When near-interfacial In_i defect in an a-Al₂O₃/a-InGa₃Zn₂O₈ stack (1.0 Å into the amorphous Al2O3 from interface 1, bonded to 4 O at charge +3) is calculated with HSE06 (remark: one site in one model; shallow levels aren't counted; includes a wider rearrangement of the stack; the defect moves or rebonds away from this site), the stable charge state q for any EF in the a-InGa₃Zn₂O₈ gap is 3 e.